Computed values

restructured model of amorphous Si3N4 containing NH2 and NH, one impact of a neutral 50 eV Ar atom, off-normal angle 75°, line of incidence missing H at 0.8 Å below the top by 0.93 Å and N at 1.4 Å below the top by 1.55 Å, substrate at 0 K, z measured downward from the highest host atom, z < 0 above
functional: r2SCAN molecular dynamics
remark: one trajectory, not a mean; a learned potential made the glass
kinetic energy of the substrate at t = 0.8 fs: 0.00 eV
kinetic energy of the substrate at t = 5 fs: 0.00 eV
kinetic energy of the substrate at t = 9.2 fs: 0.01 eV
kinetic energy of the substrate at t = 13.4 fs: 0.23 eV
kinetic energy of the substrate at t = 17.8 fs: 1.90 eV
kinetic energy of the substrate at t = 18.6 fs: 2.21 eV

clean Ge(100) surface with the p(2×2) buckled-dimer reconstruction, one impact of a neutral 50 eV Ar atom, perpendicular incidence, impact site 0.1 Å from the centre of the largest hollow among the top atoms, path missing Ge (1.6 Å below the top) by 1.88 Å and Ge (3.0 Å below the top) by 0.26 Å, slab temperature 0 K, depth origin at the host's highest atom, increasing downward
functional: r2SCAN molecular dynamics
remark: one trajectory, not a mean
kinetic energy of the substrate at t = 650.5 fs: 4.31 eV

fluorinated (-111)-oriented surface of monoclinic-phase HfO2 with fluorine at 18.3 atoms per square nanometre, one impact of a neutral 25 eV Ar atom, θ = 55°, impact parameters 1.61 Å to F at 1.2 Å above the top and 1.79 Å to F at 0.3 Å above the top, T = 0 K, depth z positive into the slab from the highest host atom, z < 0 above it
functional: r2SCAN molecular dynamics
remark: one trajectory, not a mean
kinetic energy of the substrate at t = 1.2 fs: 0.00 eV
kinetic energy of the substrate at t = 7.1 fs: 0.00 eV
kinetic energy of the substrate at t = 13 fs: 0.00 eV
kinetic energy of the substrate at t = 18.9 fs: 0.01 eV
kinetic energy of the substrate at t = 24.9 fs: 0.04 eV
kinetic energy of the substrate at t = 30.8 fs: 0.11 eV

freestanding monolayer h-BN, one impact of a neutral 25 eV Ar atom, polar angle 0°, aim 0.1 Å from highest B, trajectory clearing a top B by 0.10 Å and a top N by 1.38 Å, T_slab = 0 K, depth origin at the host's highest atom, positive downward
functional: r2SCAN molecular dynamics
remark: one trajectory, not a mean
kinetic energy of the substrate at t = 72.9 fs: 14.76 eV
kinetic energy of the substrate at t = 107.4 fs: 10.61 eV
kinetic energy of the substrate at t = 149.3 fs: 12.87 eV
kinetic energy of the substrate at t = 191.2 fs: 10.61 eV